Calculated properties

At the r2SCAN meta-GGA level, a (101) slab of AlPd4Sc5 (P4/mmm) (9.7 Å thick film) shows a WF of 3.72 eV. According to DFT (PBEsol), a (100) slab of GaTi3C (P4/mbm) (8.7 Å thick film) has a WF of 2.63 eV. At the HSE06 hybrid DFT level, a (10-10) slab of Sn2InLa6 (P-62m) (7.5 Å thick film) shows a WF of 2.64 eV. At the DFT (PBEsol) level, a (11-20) film of BaCu2Al (about 13 Å thick (on the ordered crystal's own axes)) shows a WF of 3.19 eV.